Q: What does DFT (r2SCAN) give for trigonal GaAlP2 in P3m1, #156 (remark: doubtful: it includes the strain energy of another functional's geometry)?
A: The formation energy is -0.62 eV per atom.

Q: What does DFT (PBE) give for monoclinic Cd6TeS3Se2 in Cm, #8?
A: The volume is 28.8 Å³ per atom.

Q: What does DFT (PBEsol) give for monoclinic RbAlBr4 in P2_1/c, #14?
A: The formation energy is -1.42 eV per atom.

Task: estimate the hybrid DFT (HSE06) result for orthorhombic CdHgSSe in Pmm2, #25 (+1.2% (001) biaxial strain).
Answer: calculated smallest direct gap 0.857 eV

Task: estimate the DFT (r2SCAN) result for orthorhombic TiGeO4 in Cmmm, #65 (remark: doubtful: it includes the strain energy of another functional's geometry).
Answer: formation energy -2.60 eV per atom

Task: estimate the DFT (r2SCAN) result for monoclinic In3AlN4 in Pm, #6 (+3% equibiaxial strain in (001), other strain components zero).
Answer: calculated band gap 0.55 eV

Q: What does CHGNet 0.3.0 (machine-learned potential) give for monoclinic TaW3Mo2 in Cm, #8 (uniaxially strained by -1% along [010])?
A: The energy relative to the unstrained cell is 0.567 meV/atom and the uniaxial stress, positive in tension is -1.161 GPa.

Task: estimate the CHGNet 0.3.0 (machine-learned potential) result for orthorhombic CuAlF4 in Cmmm, #65 (pressure: 1 GPa).
Answer: volume 12.0 Å³ per atom

Task: estimate the DFT (PBEsol) result for orthorhombic CaZrRh2In10 in Pmmm, #47 (uniaxially strained by -3.6% along [001]).
Answer: density of states within about 0.4 eV of the Fermi level 0.411 states/eV per atom

Q: What does PBE+D3 give for Ga4TeSe3 in P3m1?
A: The mean electron effective mass is 0.09 electron masses.

Task: estimate the PBE+D3(BJ) result for orthorhombic W2SSe3 in Pmn2_1, #31 (-1.5% (001) biaxial strain) (remark: doubtful).
Answer: mean electronic relative permittivity 12.73 and long-wavelength refractive index (mean over directions) 3.568

Task: estimate the DFT (PBE) result for PbVCO in P3m1.
Answer: density of states at the Fermi level 0.180 states/eV per atom and mean Fermi velocity 5.593 10⁵ m/s

Task: estimate the PET-OMAD-S (machine-learned potential) result for an ultrathin sheet of CdBr2.
Answer: mean in-plane Young's modulus of the sheet 23.71 N/m

Q: What does PET-OMat-S (machine-learned potential) give for cubic Li2AgAu in Fm-3m, #225?
A: The volume is 15.6 Å³ per atom.

Q: What does DFT (PBE) give for tetragonal Hf2VSiO8 in P-4m2, #115 (pressure: 1.5 GPa)?
A: The net magnetic moment is 0.08 μB per atom.

Q: What does PET-OMat-S (machine-learned potential) give for a sheet of Bi2Te2S (+3.6% uniaxial strain along a shortest lattice vector, other dimensions held) (remark: without LO-TO splitting)?
A: The highest zone-center phonon frequency is 214 cm⁻¹.